Calculated properties

Within r²SCAN, orthorhombic Rh4MnV3 (space group #26) is found to have an average Bader volume of V of 9.7 Å³, an average Bader volume of Mn of 10.5 Å³ and an average Bader volume of Rh of 17.4 Å³.

monoclinic NiTaSe2 (space group #14) was studied in r²SCAN+rVV10, where its average Bader volume of Ni equals 11.5 Å³, its average Bader volume of Ta equals 13.7 Å³ and its average Bader volume of Se equals 26.0 Å³.

Within r²SCAN+rVV10, monoclinic CrPSeS3 (space group #12) is found to have an average Bader volume of Cr of 10.1 Å³, an average Bader volume of P of 11.2 Å³, an average Bader volume of Se of 27.6 Å³ and an average Bader volume of S of 26.3 Å³.

monoclinic Ga3W4Sc2C3 (space group #15) was studied in r²SCAN, where its average Bader volume of Sc equals 10.7 Å³, its average Bader volume of W equals 14.9 Å³, its average Bader volume of Ga equals 18.4 Å³ and its average Bader volume of C equals 10.6 Å³.

Within r²SCAN, orthorhombic GaPd2 (space group #62) is found to have an average Bader volume of Pd of 16.2 Å³ and an average Bader volume of Ga of 11.5 Å³.

Within r²SCAN, hexagonal Ni6BAs2 (space group #189) is found to have an average Bader volume of Ni of 10.2 Å³, an average Bader volume of B of 7.8 Å³ and an average Bader volume of As of 14.3 Å³.

TaNiCuAl (space group F-43m) was studied in r²SCAN, where its average Bader volume of Ta equals 14.4 Å³, its average Bader volume of Ni equals 16.4 Å³, its average Bader volume of Cu equals 15.2 Å³ and its average Bader volume of Al equals 7.8 Å³.

Within r²SCAN, tetragonal ZrCaP (space group #129) is found to have an average Bader volume of Ca of 14.6 Å³, an average Bader volume of Zr of 18.9 Å³ and an average Bader volume of P of 32.7 Å³.

Within r²SCAN, hexagonal ZnHg2Mg3Gd3 (space group #189) is found to have an average Bader volume of Gd of 21.2 Å³, an average Bader volume of Mg of 9.7 Å³, an average Bader volume of Hg of 41.8 Å³ and an average Bader volume of Zn of 43.0 Å³.

Ca2AuGa (space group Amm2) was studied in r²SCAN, where its average Bader volume of Ca equals 15.7 Å³, its average Bader volume of Au equals 38.5 Å³ and its average Bader volume of Ga equals 33.1 Å³.

Within r²SCAN+rVV10, rhombohedral NaGe3SbTe5 (space group #160) is found to have an average Bader volume of Na of 10.2 Å³, an average Bader volume of Ge of 20.7 Å³, an average Bader volume of Sb of 24.7 Å³ and an average Bader volume of Te of 37.5 Å³.

rhombohedral Sn4As3 (space group #166) was studied in r²SCAN+rVV10, where its average Bader volume of Sn equals 23.9 Å³ and its average Bader volume of As equals 26.3 Å³.

Within r²SCAN+U, trigonal VMnAgCl6 (space group #163) is found to have an average Bader volume of Ag of 19.8 Å³, an average Bader volume of Mn of 11.3 Å³, an average Bader volume of V of 9.4 Å³ and an average Bader volume of Cl of 27.6 Å³.

Within r²SCAN, hexagonal Co12Lu2P7 (space group #174) is found to have an average Bader volume of Lu of 12.4 Å³, an average Bader volume of Co of 10.2 Å³ and an average Bader volume of P of 13.6 Å³.

Within r²SCAN, Cs2SrPa2O7 (space group I4/mmm) is found to have an average Bader volume of Cs of 34.8 Å³, an average Bader volume of Sr of 18.1 Å³, an average Bader volume of Pa of 15.7 Å³ and an average Bader volume of O of 16.0 Å³.

Within r²SCAN, monoclinic Zr5N6 (space group #12) is found to have an average Bader volume of Zr of 11.1 Å³ and an average Bader volume of N of 14.4 Å³.

Within r²SCAN, orthorhombic Au2Sc7Te2 (space group #44) is found to have an average Bader volume of Sc of 14.2 Å³, an average Bader volume of Au of 39.3 Å³ and an average Bader volume of Te of 37.9 Å³.

orthorhombic Zr4Hf (space group #74) was studied in r²SCAN, where its average Bader volume of Hf equals 24.6 Å³ and its average Bader volume of Zr equals 22.6 Å³.

NiPtGa4 (space group P4/mmm) was studied in r²SCAN, where its average Bader volume of Ni equals 14.7 Å³, its average Bader volume of Pt equals 23.5 Å³ and its average Bader volume of Ga equals 14.6 Å³.

Within r²SCAN+rVV10, hexagonal MoBa3N3 (space group #176) is found to have an average Bader volume of Ba of 29.3 Å³, an average Bader volume of Mo of 20.3 Å³ and an average Bader volume of N of 18.4 Å³.

Within r²SCAN, orthorhombic ThAs2 (space group #62) is found to have an average Bader volume of Th of 21.8 Å³ and an average Bader volume of As of 25.5 Å³.

BaMgSe2 (space group Pnma) was studied in r²SCAN+rVV10, where its average Bader volume of Ba equals 27.3 Å³, its average Bader volume of Mg equals 6.6 Å³ and its average Bader volume of Se equals 39.2 Å³.

Within r²SCAN+rVV10, C11H16N2O6Zn (space group P1) is found to have an average Bader volume of N of 12.4 Å³, an average Bader volume of H of 4.8 Å³, an average Bader volume of Zn of 10.4 Å³, an average Bader volume of C of 8.3 Å³ and an average Bader volume of O of 16.8 Å³.

Within r²SCAN+U, rhombohedral NiFe3Sn2P6O24 (space group #146) is found to have an average Bader volume of Ni of 8.9 Å³, an average Bader volume of Fe of 8.4 Å³, an average Bader volume of Sn of 10.9 Å³, an average Bader volume of P of 2.8 Å³ and an average Bader volume of O of 15.0 Å³.

Within r²SCAN, orthorhombic Cu2AgF8 (space group #23) is found to have an average Bader volume of Ag of 14.6 Å³, an average Bader volume of Cu of 8.5 Å³ and an average Bader volume of F of 13.6 Å³.

monoclinic CuNa3Sb3 (space group #12) was studied in r²SCAN+rVV10, where its average Bader volume of Na equals 10.0 Å³, its average Bader volume of Cu equals 19.8 Å³ and its average Bader volume of Sb equals 42.9 Å³.

Within r²SCAN+rVV10, C16H17NO4 (space group P21) is found to have an average Bader volume of C of 9.7 Å³, an average Bader volume of H of 5.4 Å³, an average Bader volume of O of 17.7 Å³ and an average Bader volume of N of 13.0 Å³.

MoSi2-type Al2Fe (space group #139) was studied in r²SCAN, where its average Bader volume of Fe equals 21.4 Å³ and its average Bader volume of Al equals 8.2 Å³.

tetragonal AgMgCa6 (space group #139) was studied in r²SCAN, where its average Bader volume of Ca equals 29.9 Å³, its average Bader volume of Mg equals 54.9 Å³ and its average Bader volume of Ag equals 49.7 Å³.

Within r²SCAN, cubic Yb (space group #225) is found to have an average Bader volume of Yb of 35.1 Å³.

Within r²SCAN+U, orthorhombic CrNaF6 (space group #62) is found to have an average Bader volume of Na of 8.3 Å³, an average Bader volume of Cr of 5.7 Å³ and an average Bader volume of F of 15.0 Å³.

Within r²SCAN+rVV10, triclinic C26H20N2O2S4 (space group #2) is found to have an average Bader volume of C of 9.6 Å³, an average Bader volume of H of 6.5 Å³, an average Bader volume of O of 20.1 Å³, an average Bader volume of N of 10.8 Å³ and an average Bader volume of S of 25.3 Å³.